8H-SiC (P63mc), at 2.5 GPa by HSE06 -> computed smallest valence-to-conduction band gap at the same k-point 3.883 eV; vs lab value: SiC (cubic, F-43m) at ambient pressure: smallest direct gap = 6.0 eV (300 K)
double perovskite Sr2AlTaO6 by PBEsol -> computed smallest valence-to-conduction band gap at the same k-point 3.586 eV
TlInSeCl6 (No. 82), under uniaxial strain of -0.8% in the [001] direction by HSE06 -> computed smallest valence-to-conduction band gap at the same k-point 3.147 eV
Zn2STe (No. 156), biaxially strained by -2.4% in the (11-20) plane by HISS -> computed smallest valence-to-conduction band gap at the same k-point 1.538 eV, strain energy Es 10.23 meV per atom, mean biaxial stress (tension positive) -2.863 GPa